CaZnCdTeO6 [R3, no. 146]
functional: DFT (PBEsol)
volume: 12.5 Å³ per atom

HfZrC [P3m1, no. 156], (11-20) face, 6.5 Å film
functional: r²SCAN+SOC
density of states within about 0.2 eV of the Fermi level: 0.956 states/eV per atom

Cd3HgSe4 [Pm], neutral Cd interstitial, under -1.2% of biaxial strain in the (100) plane ({0001} on the underlying hexagonal axes), 32-atom cell
functional: r2SCAN meta-GGA
remark: doubtful: a label or description may not fit the structure that was computed
calculated widest gap near the Fermi level: 0.597 eV
calculated gap between filled and empty levels: 0.597 eV

Pb5S2SeTe2 [C2/m, no. 12], (010) face, 8.7 Å film
functional: HSE06 hybrid DFT
calculated smallest direct gap: 1.681 eV

SrAu2Zn2 [Cmme, no. 67], Ga_{Zn} defect (4-fold site), 1 in 12
functional: DFT (PBEsol)
substitution energy: -0.28 eV

Hg6TeSSe4 [Cm]
functional: WC
calculated band gap: 0.00 eV

Fe2SSe [P4mm]
functional: r²SCAN+rVV10
remark: doubtful
density of states within about 0.4 eV of the Fermi level: 0.690 states/eV per atom

Zr2Ir3Ni3 [Pmmm, no. 47]
functional: HSE06 hybrid DFT
bulk modulus: 236 GPa

Zr2MoGe2 [P4/mbm]
functional: DFT-LDA
formation energy: -0.77 eV per atom

Sr2Mg5In3 [C222], Ba substituting for Sr, 1 in 6
functional: r2SCAN meta-GGA
substitution energy: -0.12 eV

Hf2ZrC2N [P3m1], Mo substituting for Hf (next to 3 C and 3 N), 1 in 8
functional: r2SCAN meta-GGA
substitution energy: 3.11 eV

TaPd [P4/mmm, no. 123]
functional: r²SCAN-L
density of states within about 0.2 eV of the Fermi level: 0.773 states/eV per atom
mean Fermi velocity: 5.239 10⁵ m/s

LuAg4 [I4/m, no. 87]
functional: BEEF-vdW
remark: doubtful: it includes the strain energy of another functional's geometry
formation energy: -0.16 eV per atom

Cs2VF4 [I4/mmm, no. 139], O_{F} defect (next to 1 V), 1 in 20
functional: r2SCAN meta-GGA
remark: not the ground state; doubtful: the run may have ended in a false, metastable or unconverged electronic or spin state
largest spin moment on one atom: 2.406 μB

Cr3OsS4 [P-1, no. 2]
functional: MACE-MPA-0 (machine-learned potential)
volume: 14.2 Å³ per atom

Na4Ag2SbBi [Amm2, no. 38], neutral Bi_{Na} defect (site 2 of 2), 32-atom cell, from the pure elements
functional: DFT-LDA
remark: doubtful: it includes the strain energy of another functional's geometry
formation energy: 1.25 eV

alpha-PbO2-type GeO2 [Pbcn], Ta substituting for Ge, 25% Ta
functional: r2SCAN meta-GGA
lattice constant a: 4.479 Å
lattice constant b: 5.443 Å
lattice constant c: 4.941 Å
mean distance from the doped site to its 6 nearest neighbours: 2.007 Å
change in volume per atom: 9.965 %

Zr2TiGaC [Cmcm, no. 63]
functional: SevenNet-l3i5 (machine-learned potential)
bulk modulus: 116 GPa

SrYGa4 [I-4m2, no. 119], La_{Sr} defect, 1 in 5
functional: HISS
density of states within about 0.4 eV of the Fermi level: 0.419 states/eV per atom

RbMnVBr6 [P312], neutral Br vacancy, 27-atom cell
functional: r²SCAN+rVV10
remark: doubtful: the cells may be in different spin or electronic states, so their differences needn't come from the stated change
density of states within about 0.4 eV of the Fermi level: 0.210 states/eV per atom

Pb3Sn3Se2Te4 [C2/m, no. 12]
functional: DFT (PBEsol)
shear modulus (Hill average): 27.92 GPa
Young's modulus (Hill average): 70.00 GPa
Poisson's ratio (Hill average): 0.254

PdTeO3 [P21/m]
functional: r²SCAN+rVV10
calculated widest gap near the Fermi level: 0.775 eV
calculated gap between filled and empty levels: 0.775 eV

Sr2Ti2O5 [P4/mmm], neutral O vacancy (site 1 of 2), 36-atom cell, from the pure elements
functional: r2SCAN meta-GGA
formation energy: 5.51 eV

Mn2Co3Ga [P-3m1, no. 164]
functional: DFT (PBEsol)
density of states within about 0.4 eV of the Fermi level: 0.711 states/eV per atom
spin polarisation near the Fermi level: 71.28 %
largest spin moment on one atom: 2.634 μB